Computed values

| crystal | system | theory | remark | result |
|---|---|---|---|---|
| free-standing (110) slab of tetragonal (P42/nmc) ZrO2 with 6 cation layers | indexed on a 3.6 × 3.6 × 5.2 Å cell, at +1.5% biaxial strain, bare, held to its symmetry | one-shot HSE06 on r2SCAN+rVV10 orbitals and geometries | not checked against measurements; keeps its phase only while its symmetry is held; the k-mesh can miss a band edge | ionisation energy (mean of both faces) 7.97 eV; electron affinity (mean of both faces) 3.32 eV; computed band gap (counting any surface states) 4.65 eV |
| 6-cation-layer brookite TiO2(001) slab in vacuum | indexed on a 9.2 × 5.4 × 5.1 Å cell, with 2 × (O replaced by 2 F) on each face per 50 Å² cell | r2SCAN+rVV10 | not checked against measurements; the k-mesh can miss a band edge | ionisation energy (face with the higher vacuum level) 8.21 eV; ionisation energy (face with the lower vacuum level) 7.95 eV; electron affinity (face with the higher vacuum level) 5.48 eV; electron affinity (face with the lower vacuum level) 5.22 eV; computed band gap (counting any surface states) 2.73 eV |